Calculations on BCl3 adsorbed on 2×1-reconstructed Ge(100) with both atoms of each dimer terminated by one H apiece (surface cell area 1.28 nm²) with r2SCAN+rVV10 yield a nearest-neighbour distance from the molecule's B to surface H of 1.44 Å and a maximum B-Cl bond strain in the molecule on adsorption of 4 %. Calculations on BCl3 adsorbed on Si0.5Ge0.5(100)-(2×1), with one H on each dimer atom (1.22 nm² cell) with r2SCAN+rVV10 (remark: one random arrangement of the alloy) yield a nearest-neighbour distance from the molecule's B to surface H of 2.58 Å.